{"formula": "LiBaP", "sg": "P4/nmm", "case": "on the lattice of LiBaAs", "xc": "DFT (PBEsol)", "theoretical bandgap [eV]": 0.3}
{"formula": "ZrTiAs₂O", "sg": "No. 12", "xc": "MVS", "electronic DOS in a window of about ±0.2 eV centered on the Fermi energy [states/eV per atom]": 0.180}
{"formula": "Pb2CdSnTe4", "sg": "R3m", "xc": "B3LYP", "theoretical bandgap [eV]": 0.8}
{"formula": "RbKPdBr₄", "sg": "No. 47", "case": "1.5 GPa", "xc": "r2SCAN meta-GGA", "remark": "without LO-TO splitting", "highest phonon wavenumber at q = 0 (without LO–TO splitting) [cm⁻¹]": 251}
{"formula": "Ga₃N₂As", "sg": "No. 156", "case": "+2% isotropic strain within the (10-10) plane", "xc": "PET-MAD-S 1.6 (machine-learned potential)", "average volume per atom [Å³ per atom]": 15}
{"formula": "CdMn2ZrO6", "sg": "R3", "xc": "DFT (PBEsol)", "net magnetic moment μ [μB/atom]": 0.8}
{"formula": "Mo₂N", "sg": "No. 166", "xc": "SOGGA", "electronic DOS in a window of about ±0.2 eV centered on the Fermi energy [states/eV per atom]": 0.558, "avg. Fermi velocity vF [10⁵ m/s]": 4.181, "orientationally averaged unscreened plasma frequency [eV]": 4.888, "intraband plasma energy for polarisation parallel to the basal plane [eV]": 5.238, "c-axis Drude plasma frequency [eV]": 4.101, "direction-averaged ρλ [10⁻¹⁶ Ω m²]": 9.555}
{"formula": "3R-WS₂", "sg": "No. 160", "case": "+1% axial strain in the [11-20] direction", "xc": "r2SCAN+rVV10", "energy difference ΔE with respect to the unstrained lattice [meV/atom]": 1.284, "longitudinal stress in uniaxial tension (+) or compression (−) [GPa]": 2.312}
{"formula": "AgAlS₂", "sg": "No. 166", "case": "+2% isotropic strain within the (0001) plane", "xc": "PET-OMat-S (machine-learned potential)", "energy difference ΔE with respect to the unstrained lattice [meV/atom]": 6.008, "average in-plane normal stress (+ tensile, − compressive) [GPa]": 2.244}
{"formula": "WRuPtNi", "sg": "No. 119", "xc": "DFT (PBEsol)", "bulk modulus B0 [GPa]": 311}
{"formula": "LaTlSe₂", "sg": "No. 166", "xc": "SevenNet-l3i5 (machine-learned potential)", "remark": "without LO-TO splitting", "highest phonon wavenumber at q = 0 (without LO–TO splitting) [cm⁻¹]": 136}
{"formula": "MoW₅Ru₂C₂N₂", "sg": "No. 5", "xc": "optB88-vdW", "electronic DOS in a window of about ±0.4 eV centered on the Fermi energy [states/eV per atom]": 0.519}